Formula; Space group; Theory; Volume [Å^3/atom]
Hf2Ti3N4; P-3m1; r2SCAN; 11.5
GaTi4SbO12; Fdd2; r2SCANh; 10.4